Calculated properties

amorphous oxide with a metal composition of In:Ga:Zn = 1:1:2, Zn atom (bonded to 4 O; 3.58 Å from the defect) at interstitial H (charge +1; as a hydroxyl; nearest metals Zn at 2.4 Å, Zn at 2.6 Å, Zn at 2.8 Å, Ga at 2.9 Å and In at 3.0 Å)
functional: LAK on r2SCAN geometries
remark: such values missed their lab check; a learned potential made the glass; includes a lasting rearrangement of the glass
⁶⁷Zn NQCC (C_Q): 27.4 MHz

Ga-Zn-O in the amorphous phase (Ga:Zn at. ratio 1:1), Zn atom (bonded to 4 O at 1.90 to 2.01 Å), defect-free, quenched sample 7
functional: r2SCAN with semicore states
remark: such values missed their lab check; a learned potential made the glass
⁶⁷Zn NQCC (C_Q): 21.7 MHz

missing O atom near the interface of an Al2SiO5 film on GaN(0001), 2.6 Å into the amorphous Al2SiO5 from interface 1, the Ga face, (0001), of GaN against Al2SiO5, at a site bonded to 2 Si
functional: hybrid DFT (HSE06)
remark: one site in one model; a metastable level; a nearby site is lower; a lower state of another sort isn't counted; not converged with the cell's size; this method missed its lab check; includes rebonding
mass-weighted displacement ΔQ between charge states +1 and 0: 12.7 amu^½ Å

2H-MoS2, Re–H complex (Re_Mo–H_i), 2H polytype, at the measured lattice, charge 0, Cs symmetry, local vibrational mode: the highest of 3, mainly a stretch of S-H
functional: DFT (r2SCAN)
proportion of the vibrational mode's kinetic energy localised on the hydrogen of the defect: 0.97
fraction of the mode's kinetic energy on one S atom 1.39 Å from the defect H atom: 0.03
angle between the c axis and the displacement of the defect H atom: 54 degrees